DFT results

Q: What does r²SCAN on HSE06 geometries give for the vanadium interstitial in diamond-cubic Ge (space group Fd-3m) (at the measured lattice, charge +1, spin 2, about Td symmetry, nucleus: Ge with 4 Ge at 2.45 Å, 4.71 Å from the atom with the most spin, mean of 12 alike) (remark: a mean over unlike nuclei or directions; the isotropic part lacks core polarization)?
A: The ⁷³Ge Fermi contact hyperfine interaction is -2.01 MHz and the anisotropic ⁷³Ge hyperfine coupling constant b (A∥ = a + 2b) is -0.02 MHz.